IrWO₄ in I4₁md | MACE-MPA-0 (machine-learned potential) | C44 95.80 GPa | isotropic Poisson ratio (VRH) 0.356 | aggregate compressional wave velocity VP 5.636 km s⁻¹ | isotropic aggregate VS 2.663 km s⁻¹ | Debye temperature from elastic wave velocities 393.6 K
Ni₂AuCu in C2/m | DFT (r2SCAN) (remark: doubtful) | mean atomic volume 13 Å³/atom
CaMoO4 in I41/amd | DFT (r2SCAN) | C44 26.12 GPa | highest zone-center phonon frequency of the computed cell 941.5 cm-1 | isotropic Poisson ratio (VRH) 0.334 | aggregate compressional wave velocity VP 5.693 km s⁻¹ | isotropic aggregate VS 2.842 km s⁻¹ | Debye temperature from elastic wave velocities 385.1 K [experimental value: CaMoO4 (I41/a): Poisson's ratio = 0.291 (293 K, Hill average from single-crystal elastic constants), transverse speed of sound = 3.06 km/s (293 K, Hill average from single-crystal elastic constants), Debye temperature = 432.8 K (298 K, from elastic constants, Hill average from single-crystal elastic constants, ultrasonic pulse); CaMoO4 (tetragonal, I41/a): longitudinal speed of sound = 5.601 km/s (single crystal, 298 K, Hill average of single-crystal constants, adiabatic, ultrasonic pulse)]
CaZn in Pm-3m | AM05 | mean atomic volume 24 Å³/atom